First-principles data

Task: estimate the ωB97X-D3(BJ) result for the gas-phase ligand exchange SiCl₂(CH₃)(N(CH₃)₂) + HCl → SiCl₃N(CH₃)₂ + CH₄.
Answer: Si-Cl distance (new bond in the first product) 2.04 Å, Si-Cl Mayer bond order (new bond in the first product) 1.20, Hirshfeld charge on the Si in the first product 0.38 e, H-C distance (new bond in the second product) 1.10 Å and H-C Mayer bond order (new bond in the second product) 1.00